scalar-relativistic LDA gives a free pair of neutral chromium and lutetium atoms (lowest electronic state found, spin-unrestricted) (remark: unlike r2SCAN's) a net unpaired electron count at an internuclear distance of 1.5 Å of 1.
rev-vdW-DF2 predicts that the cyclo-C(CH₃)CH₂CH₂CHCH adsorption structure on Rh(211) has a net Bader charge of the adsorbate of -0.04 e, a work function change upon adsorption at one adsorbate per 1.07 nm² of -0.86 eV and a highest harmonic vibrational frequency of the adsorbate of 3075 cm⁻¹.
ωB97M-V/SMD//B3LYP-D4 gives borosilicate glass B-O scission by HF (aqueous, cluster model B(OH)F-OSi(OH)₃) (3 further explicit waters, etchant at 1 mol/L, associative path) (remark: this method missed its lab check) a gas-phase electronic contribution to ΔG‡ at 25 °C of 32.0 kJ mol⁻¹, an implicit solvation term in ΔG‡ (25 °C) of 14.0 kJ mol⁻¹, a vibrational zero-point term in the activation Gibbs energy at T = 25 °C of -2.3 kJ mol⁻¹, a finite-temperature enthalpy correction to the Gibbs free energy barrier (without ZPVE) at 25 °C of -0.2 kJ mol⁻¹ and a −TΔ‡S (25 °C) of 1.5 kJ mol⁻¹.
optB88-vdW//rev-vdW-DF2 gives AlH(CH₃)₂ adsorbed on the Al-terminated θ-CuAl₂(001) surface (remark: the same calculation in rev-vdW-DF2 missed its lab check) an E_ads (negative if bound) of -1.57 eV and a formation energy (reference species: Al(s), CH₄(g), H₂(g)) of 0.04 eV.
PBEsol + defect scattering theory gives interstitial Cl in Al2Y [Fd-3m] (remark: not checked against measurements) a dilute-limit defect resistivity per at.% of 43.0 μΩ cm per at.%.
r2SCAN + T-matrix and Boltzmann transport predicts that a vacancy on the O sublattice of ZnInGaO₄ (indium gallium zinc oxide) [R3m] (ordered model, (1 Ga + 3 In)-coordinated O site, charge +2, no free-carrier scattering, 1e20 defects/cm³, averaged over directions) (remark: this method missed its lab check on dopants that give free carriers; the defect's scattering is probably a little low; the real, disordered material conducts heat much less well; probably a little high, from the phonon mesh; a lower structure may have been missed; this charge state may not be the stable one) has a decrease in the lattice contribution to the thermal conductivity at 300 K of 16 % and an extra thermal resistivity at T = 300 K of 7.9 m K/kW.
PBE0-D3(BJ) gives the gas-phase reaction SiF(NMe2)3 → Si(NMe2)3 + F a reaction enthalpy for bond cleavage at 298 K of 653.4 kJ mol⁻¹ and a reaction entropy ΔS_r (298 K, 1 bar) of 152 J/(mol K).
optB88-vdW//rev-vdW-DF2 gives the decomposition of surface-bound RuO₄ to surface-bound RuO₃ and oxygen adatom on Ru(10-11) (remark: this method puts whole depositions too far uphill) a reaction energy at infinite separation of the adsorbed species of -0.46 eV.
r2SCAN predicts that the N_O-V_O associate in HfZrO₄ (HZO) [Pc] (polar orthorhombic phase, Hf and Zr in alternate (001) planes, charge -1, on the O site with 2 Hf at 2.12 to 2.24 Å and 2 Zr at 2.15 to 2.26 Å and the O site with 2 Hf at 2.13 to 2.25 Å and 2 Zr at 2.13 to 2.26 Å, atom: N with 2 Hf at 2.08 to 2.13 Å, 2 Zr at 2.11 to 2.23 Å and 3 O at 2.59 to 2.70 Å, part of the defect) has a ground-state Bader charge of N of -1.70 e.
harmonic transition-state theory on rev-vdW-DF2 predicts that the elementary step Mo(C₂H₄)Cl₄* + * → MoCl₄* + C₂H₄* on Mo(110) (remark: this method missed its lab check on barriers; no saddle was found on the path) has a log10 of the forward rate constant in s⁻¹ at 200 °C of 8.8, a log10 of the forward rate constant in s⁻¹ at 300 °C of 10.2, a log10 of the forward rate constant in s⁻¹ at 400 °C of 11.2 and a log10 k_b (s⁻¹ per site, unit coverages) at 300 °C of 0.6.
RPBE//rev-vdW-DF2 gives *Ti(NH₂)I → *Ti(NH₂) + *I on the N/Ti-terminated TiN(100) facet (remark: this method puts whole depositions too far uphill) a reaction energy at infinite separation of the adsorbed species of 1.32 eV.
PBEsol ΔSCF on r2SCAN+rVV10 geometries gives a Hf atom (in Cl2H3HfN2; bonded to 2 N and 2 Cl, and to 4 N of the surface) of the adsorbed product of the step N-HfCl3* + N2H4 → N-HfCl2(NHNH2)* + HCl (earlier: HfCl4 binds at N-H and loses Cl as HCl) on β-Si₃N₄(0001) slab terminated by 6.0 NH₂ and 6.0 NH per square nanometer of surface (coverage 0.67 per nm²) (remark: not checked against measurements; the product may have lower forms; less sure for a transition metal in a compound) an E_B(Hf 4f7/2) − E_B(Hf 4f7/2 of Hf bonded to 4 Cl in gas-phase HfCl₄) of -4.28 eV.
HSE06-D3(BJ)//r2SCAN+rVV10 gives the reaction Mo(CO)5* + H2 → Mo(CO)5(H2) (which leaves the surface) on amorphous WO3 with 4.1 OH per nm² (a model of tungsten's native oxide), carrying the product of Mo(CO)6 → Mo(CO)5* + CO (1.46 nm² cell) (remark: not checked against measurements; one patch of a glass that a learned potential made; the precursor's own reaction is doubtful) a reaction barrier from the adsorbed state of 0.53 eV, an E_TS − E(separated reactants) of 0.39 eV, a ΔE_r for forming the adsorbed products from the non-interacting reactants of -0.08 eV, a ΔE_rxn (separated reactants → separated products) of 0.64 eV and a gaseous product desorption energy of 0.72 eV.
LDA gives Ca-doped Sr₂TiO₄ (Ruddlesden-Popper phase, 4 Sr replaced per 4 formula units) (lowest arrangement found, stress-free, space group P-421m, the ideal Ruddlesden-Popper cell's axes a ≤ b, single domain at 0 K and fixed strain) (remark: the same calculation in r2SCAN+rVV10 missed its lab check) an average static dielectric constant of 45.7, a static ε_r (E ∥ a) of 59.2, a static dielectric constant along b of 59.2 and a static permittivity ε_c of 18.6.
PBEsol gives the RP-type layered perovskite Ca₂HfO₄ (stress-free, space group Pbca, the ideal Ruddlesden-Popper cell's axes a ≤ b) (remark: not checked against measurements) an average bond angle at anions shared by neighboring octahedra of 147.4 degrees and a maximum deviation of the cell angles from 90° of 1.3 degrees.
HSE06 gives the point defect Fᵢ in alpha-quartz silicon dioxide (in its lowest form at each charge) (remark: not checked against measurements) an Ω_rel for q = -1 with E_F at the valence-band maximum of 29.5 Å3, a relaxation volume at charge -1, Fermi level at the bottom of the conduction band of 12.7 Å3, a linear strain dependence of the formation energy under in-plane biaxial tension on (001), defect charge -1, Fermi level pinned at the valence band edge of -112 meV/%, a strain derivative of the defect formation energy for uniaxial stress along [100] (tensile strain positive), charge state -1, E_F at the VBM, minimum over defect orientations of -102 meV/% and a strain coefficient of the formation energy (tension positive) for uniaxial loading along [100] with free lateral relaxation, most positive over orientations, charge -1, Fermi level at E_V of -25 meV/%.